DFT results

hcp Tb (P6_3/mmc) was studied in r2SCAN meta-GGA, where its D(E) averaged from about 0.2 eV below to about 0.2 eV above E_F equals 2.373 states/eV per atom, its average band velocity magnitude at E_F equals 1.417 10⁵ m/s, its spin polarization around the Fermi energy equals -63.08 % and its largest on-site spin moment equals 6.077 μ_B. When it is measured, the ordered moment is 9.5 μB (hcp, for Tb, neutron diffraction). A (10-10)-oriented film of MoC (about 10 Å thick) was studied in r2SCAN meta-GGA, where its D(E) averaged from about 0.2 eV below to about 0.2 eV above E_F equals 0.382 states/eV per atom. Within DFT (PBEsol), the (111) surface of W (Im-3m) (3.6 Å film) is found to have a D(E) averaged from about 0.2 eV below to about 0.2 eV above E_F of 1.682 states/eV per atom. Within DFT (PBEsol), the (100) surface of FeB-type HfSi (Pnma) (3.4 Å film) is found to have a D(E) averaged from about 0.2 eV below to about 0.2 eV above E_F of 0.879 states/eV per atom.